Calculated properties

CsTaF6 [R-3], on the lattice of TlTaF6 by PBEsol => elastic stiffness coefficient c11 1.62 GPa, elastic stiffness coefficient c12 -0.63 GPa, elastic stiffness coefficient c13 0.47 GPa, elastic stiffness coefficient c33 3.48 GPa, elastic stiffness coefficient c44 2.41 GPa
HgPb₃S₄ [P4̄3m, no. 215] by r2SCAN (remark: doubtful: the cell is unstable against strain in DFT) => elastic stiffness coefficient c11 44.57 GPa, elastic stiffness coefficient c12 40.96 GPa, elastic stiffness coefficient c44 -18.06 GPa